First-principles data

- In₂Ga₄SbP₅ (Cm): LDA (remark: doubtful: it includes the strain energy of another functional's geometry) mixing energy relative to InGa₂P₃ and InGa₂Sb₃ in the Cmc21 structure 41.48 meV/atom